Q: What does GGA-PBEsol give for hexagonal Cu6InSn (P-6m2)?
A: The frequency of the lowest Γ-point optical mode (negative values denote imaginary frequencies) is 83.63 cm-1.

Task: estimate the GGA-PBEsol result for Sc(Zn)× (next to 3 Ca, 1 Mg, 4 Sc and 6 Zn) in rhombohedral CaMgSc2Zn4 (R-3m) (32-atom supercell, referenced to the pure elements).
Answer: ΔEf 1.40 eV